Simulation summary

According to r2SCAN+rVV10, an I atom (bonded to Si) of intact adsorbed SiH2I2 on β-Si3N4(0001) with 6.0 NH2 and 6.0 NH per nm² (coverage 0.67 per nm²) has a bond length I-Si of 2.48 Å and a height above the adsorbate-free surface's top heavy atom of 3.2 Å.

According to r2SCAN+rVV10, an I atom (bonded to Si of the surface) of reacted HfI4 (split into ClHfI3 (with Cl from the slab, with no bond to the surface) and I (on Si)) on Cl–Si(100)(2×1) with one Si–Cl bond per dimer atom (surface coverage 0.85 nm⁻²) (remark: other products may be lower) has a bond length I-Si (to the surface) of 2.45 Å and a height above the adsorbate-free surface's top heavy atom of 0.4 Å.

At the r2SCAN+rVV10 level, an I atom (bonded to Si; accepting 2 H bonds from O; one of 2 alike) of intact adsorbed SiH2I2 on hydroxylated α-Al2O3(0001) surface with 15.3 bridging OH groups per nm² (surface coverage 0.73 nm⁻²) shows a bond length I-Si of 2.75 Å, a shortest hydrogen-bond length from H to its acceptor (accepted from O) of 2.52 Å and a height above the adsorbate-free surface's top heavy atom of 3.2 Å.